Calculated properties

Calculations on Pt2SSe (P-4m2, tetragonal) (-3% uniaxial strain along [110], other dimensions held) with PBEsol (remark: without LO-TO splitting) yield a maximum zone-center phonon frequency (no LO-TO splitting) of 451 cm-1. With PBEsol+DMFT, we obtain for FeGa2Se4 (P-42m, tetragonal) (remark: not the ground state) a maximum dynamically screened moment of a d shell in the paramagnetic state of 3.800 Bohr magnetons and a max. d-shell μ_inst of 3.836 Bohr magnetons. Calculations on Ir3Co (Pm-3m, cubic) with PBEsol+DMFT yield a calculated band gap E_g of 0.00 eV. With HSEsol, we obtain for Cu2GeS3 (Imm2) a cell volume per atom of 18.0 Å³/atom. With AM05, we obtain for MgZnO2 (R3m, rhombohedral) (at 4 GPa) (remark: without LO-TO splitting) a maximum zone-center phonon frequency (no LO-TO splitting) of 561 cm-1. With vdW-DF-C09, we obtain for TiTaAl6 (P4/mmm, tetragonal) (remark: doubtful: it includes the strain energy of another functional's geometry) an enthalpy of formation of -0.35 eV per atom. Calculations on CoAl2 (Fm-3m, cubic) with HSE06 yield a density of states within about 0.2 eV of the Fermi energy of 0.493 states/eV per atom, a Fermi-surface average of v_F of 7.417 10⁵ m/s, a Voigt–Reuss–Hill shear modulus of 51.57 GPa, an aggregate Young's modulus Y (VRH) of 136.4 GPa, an elastic stiffness coefficient c11 of 207.6 GPa and an elastic stiffness coefficient c12 of 88.72 GPa. With rev-vdW-DF2, we obtain for Li2SnI6 (R-3, rhombohedral) a calculated band gap E_g of 1.09 eV.